{"formula": "orthorhombic WMoO₆", "sg": "Pmn2₁", "xc": "DFT (LDA)", "hole effective mass m_h* harmonically averaged over directions [m_0]": 1.739}
{"formula": "C15 Laves phase BaPd₂", "sg": "Fd3̄m", "case": "Au on the Pd site (Au_Pd), 1/16 substitution", "xc": "DFT (LDA)", "remark": "doubtful", "average DOS within approximately ±0.4 eV of the Fermi level [states/eV per atom]": 0.353}